Crystal; Case; Method; Remark; b(⁹¹Zr) (axial hf coupling, A∥ = a + 2b) [MHz]
monoclinic zirconia; complex formed by a tantalum atom occupying a zirconium lattice site and a scandium atom occupying a zirconium lattice site (Ta_Zr–Sc_Zr), charge -1, spin 1/2, about C1 symmetry, nucleus: Zr with 7 O at 2.06 to 2.26 Å, 3.47 Å from the atom with the most spin; DD-PBE0 on HSE06 geometries; "hardly checked against measurements for such a metal; the isotropic part lacks core polarization"; -0.58